formula, symmetry, system, method, remark, result
MgZnO₂, Pmc2₁, "Mn-for-Zn substitution, an ordered alloy", DD-RSH-CAM, -, "closest manganese–oxygen distance, charge state +2 1.76 angstrom; off-center displacement of Mn (charge state +2) 0.05 angstrom; closest manganese–oxygen distance, charge state +1 1.80 angstrom; off-center displacement of Mn (charge state +1) 0.02 angstrom; closest manganese–oxygen distance, charge state 0 2.04 angstrom; off-center displacement of Mn (charge state 0) 0.01 angstrom"
rhombohedral LaAlO3, R-3c, Mn on Al's site, DD-RSH-CAM, this charge state isn't settled, "closest manganese–oxygen distance, charge state +4 1.87 angstrom; off-center displacement of Mn (charge state +4) 0.01 angstrom; closest manganese–oxygen distance, charge state +1 1.87 angstrom; off-center displacement of Mn (charge state +1) 0.00 angstrom; closest manganese–oxygen distance, charge state 0 1.89 angstrom; off-center displacement of Mn (charge state 0) 0.00 angstrom"